Simulation summary

tetragonal MgSn (P4/mmm), wavelength: 532, thickness: 10 / PBEsol, from the optical spectrum / plasma energy of the free electrons 9.81 eV
rhombohedral LiNbS2 (R3m) / HSE / calculated least direct gap 1.97 eV
cubic CaZn (Pm-3m) / DFT-LDA / density 3.94 g/cm³ / states at Fermi level 0.63 per eV per atom; vs experiment: CaZn (CrB type, Cmcm): density 3.23 g/cm³ (X-ray density, X-ray diffraction)
Pb6Sn(CO3)7 (P63) / r²SCAN / density 6.27 g/cm³ / energy above competing phases 50 meV/atom / cohesive energy 5.25 eV/atom
MoP2 (Cmc21) / r²SCAN / plasma energy in r2SCAN 2.09 eV / resistivity at 300 K of a square wire 8 nm wide in r2SCAN 65.8 μΩ cm / phonon-limited resistivity at 77 K by Ziman's formula in r2SCAN 2.71 μΩ cm / rise of the phonon-limited resistivity with temperature at 300 K 0.43 % per K / Drude lifetime of the electrons at 300 K in r2SCAN 28.2 fs / ratio of the highest to the lowest resistivity by direction in r2SCAN 1.86
rhombohedral Li3AuSe2 (R-3c) / r²SCAN / electronic permittivity 5.90
trigonal Lu2ZrO2I4 (P3m1) / optB86b-vdW / volume 25 Å³/atom
Y2Cd14Zn3 (R-3m) / a learned potential, Reuss's bound at 300 K, on a structure that the potential relaxed and DFT didn't / Reuss bulk modulus at 300 K by a learned potential 66.7 GPa